Computed values

When the etch step (*Si)3Si(CH3) + HF(g) + H2O(g) → (*Si)2SiF(CH3) + *SiH + H2O(g) (HF breaking the Si-Si back bond, with H2O as the proton's relay) on CH3-terminated Si(111) (one CH3 per top-layer Si) (1.15 nm² cell) is calculated with r²SCAN+rVV10 (remark: its k-points omit Γ, so the gap may be too wide), the vacuum-aligned lowest unoccupied level of the product slab, free of gaseous products is -2.78 eV.
When the etch step (*N)2(*NH)SiH + HF(g) + H2O(g) → (*N)2SiHF···*NH2 + H2O(g) (HF adding across the Si-N back bond (to *NH), with H2O as the proton's relay) on (0001)-oriented β-Si3N4 covered by NH2 and NH species at respective areal densities of 6.0 and 6.0 per nm² (1.50 nm² cell) is calculated with HSE06-D3(BJ)//r²SCAN+rVV10, the vacuum-aligned lowest unoccupied level of the product slab, free of gaseous products is -0.77 eV.
When the etch step (*O)3Si(SH) + HF(g) → (*O)3SiF + H2S(g) (HF replacing SH) on α-cristobalite SiO2(101) with 4.9 single silanols per nm² (1.63 nm² cell) is calculated with HSE06-D3(BJ)//r²SCAN+rVV10, the vacuum-aligned lowest unoccupied level of the product slab, free of gaseous products is -1.47 eV.
When the etch step (*Ge)2(*GeH)GeH + H2O(g) + H2O(g) → (*Ge)(*GeH)GeH(OH) + *GeH + H2O(g) (H2O breaking the Ge-Ge back bond, with a second H2O as the proton's relay) on H-terminated Ge(100)-(2×1) (one H per dimer atom) (1.28 nm² cell) is calculated with HSE06-D3(BJ)//r²SCAN+rVV10 (remark: its k-points omit Γ, so the gap may be too wide), the vacuum-aligned lowest unoccupied level of the product slab, free of gaseous products is -3.66 eV.
We ran HSE06-D3(BJ)//r²SCAN+rVV10 on the reaction F* + H* → HF(g) (recombinative desorption) at the two atoms of one dimer (Si-F and Ge-H) on silicon (001)-2x1 passivated with hydrogen except at the sites involved (2.36 nm² cell) (remark: its k-points omit Γ, so the gap may be too wide) and found that its lowest unoccupied energy level of the product slab with respect to vacuum, without any gaseous by-product is -3.84 eV.
We ran HSE06-D3(BJ)//r²SCAN+rVV10 on the reaction H2O(g) + H* → OH* + H2(g) (exchange with a surface group; the molecule's H atom bonds to the surface group's H atom, and the rest of the molecule stays on the surface) at a surface Ga atom on otherwise clean GaN(11-20) (1.14 nm² cell) (remark: its k-points omit Γ, so the gap may be too wide) and found that its lowest unoccupied energy level of the product slab with respect to vacuum, without any gaseous by-product is -2.96 eV.
When the reaction O-InMe(dmp)* + H2O → O-In(OH)(dmp)* + CH4 (co-reactant's ligand exchange; following O-H* + InMe2(dmp) → O-InMe(dmp)* + CH4; the grafted In is bonded to two O of the surface; dmp = 3-dimethylaminopropyl) on amorphous InGaZnO4 with 6.9 OH per nm² (1.16 nm² cell) is calculated with HSE06-D3(BJ)//r²SCAN+rVV10 (remark: one patch of a glass that a learned potential made), the lowest unoccupied energy level of the product slab with respect to vacuum, without any gaseous by-product is -3.51 eV.
When the reaction Si2H6(g) + H* → SiH3* + SiH4(g) (exchange with a surface group; the molecule's Si atom bonds to the surface group's H atom, and the rest of the molecule stays on the surface) at a surface P atom on H-terminated InP(001)-(2×2) (one H on each dimer, 1.39 nm² cell) is calculated with r²SCAN+rVV10 (remark: its k-points omit Γ, so the gap may be too wide), the lowest unoccupied energy level of the product slab with respect to vacuum, without any gaseous by-product is -3.52 eV.
We ran HSE06-D3(BJ)//r²SCAN+rVV10 on the reaction N-AlMe2* + NH2 → N-AlMe(CH2)* + NH3 (hydrogen abstraction by a radical; following N-H* + AlMe3 → N-AlMe2* + CH4; the grafted Al is bonded to one N and one NH2 of the surface) on AlN(10-10) passivated with one NH2 group per top-layer Al and one H atom per top-layer N (0.93 nm² cell) and found that its lowest unoccupied energy level of the product slab with respect to vacuum, without any gaseous by-product is -2.21 eV.
We ran HSE06-D3(BJ)//r²SCAN+rVV10 on the etch step *Al + *OH + HBr(g) → *Al-Br + H2O(g) (HBr turning OH into H2O; once the site has reacted with 1 HBr) on bare (0001)-oriented α-Al2O3 surface (1.37 nm² cell) and found that its vacuum-aligned lowest unoccupied level of the product slab, free of gaseous products is -2.53 eV.
We ran r²SCAN+rVV10 on the reaction Al(CH3)3(g) + H* → Al(CH3)2* + CH4(g) (exchange with a surface group; the two bonds swap partners) at a surface C atom on H-covered 4H-SiC(000-1) (0.98 nm² cell) (remark: its k-points omit Γ, so the gap may be too wide) and found that its lowest unoccupied energy level of the product slab with respect to vacuum, without any gaseous by-product is -1.22 eV.